[HLE16] rhombohedral NaIF6 (No. 148): average high-frequency dielectric constant = 2.208, directionally averaged long-wavelength refractive index = 1.486, birefringence (n_e − n_o) = 0.041